crystal; symmetry; theory; remark; result
trigonal Al4NP2As; P3m1; r2SCAN; doubtful: the gap is so narrow that the bands may be inverted; direction-averaged hole mass mh (harmonic mean) 0.342 m0
cubic intermetallic Ga2RuIr; Fm-3m; GW (G0W0@PBE); -; calculated bandgap 0.00 eV